amorphous SiO2 surface with 4.1 OH groups per nm², band of the antisymmetric Mo-Cl stretch of Cl bonded to Mo (one mode per cell) at the reacting site before the step O-H* + (O)2MoCl3* → (O)3MoCl2* + HCl (earlier: MoCl5 binds at O-H and loses Cl as HCl, then the grafted group loses Cl as HCl to another O-H), simulation cell of 1.5 nm² / rev-vdW-DF2 (remark: not checked against measurements; one small patch, and a learned potential made the glass; less sure, as it couples to atoms that were held) / infrared intensity (per cell, field normal to the surface): 6.6 km/mol
clean TiN(100) surface, C atom (bonded to H and 2 C, and to Ti of the surface) of intact adsorbed MgCp2, at a coverage of 0.86/nm² / PBEsol ΔSCF on r2SCAN+rVV10 geometries (remark: not checked against measurements; partly dissociated, with a bond stretched by over 18%) / core-level C 1s binding-energy shift (relative to C bonded to H, 2 C and Mg in gaseous MgCp2, after adding the adsorbate-free surface's work function): -2.38 eV
single Au atom adsorbed at the B step edge (triangular microfacet) of Pt(111) / transition-state theory on RPBE with PBEsol's prefactor (remark: the same calculation in r2SCAN+rVV10 missed its lab check on barriers; the program warned about an electronic state; only a scale, as the barrier is under 3 kT) / rate per path of hopping on the terrace (250 °C): 7.5e+10 s⁻¹ / rate per path of hopping on the terrace (400 °C): 1.4e+11 s⁻¹
single Ni impurity in organosilicate low-k glass (SiCOH) with one methyl group for each three Si, ε_F = E_g/2, referenced to the VBM / DD-PBE0 on r2SCAN geometries (remark: not checked against measurements; the glass is a bond-switching model; a higher charge may be more stable) / most stable charge state: 1 e